DFT results

Task: estimate the r2SCAN+D3(BJ)-ATM result for a tetragonal AlZrTaO6(100) slab (P42nm) (t_film = 4.7 Å).
Answer: ionization energy 7.9 eV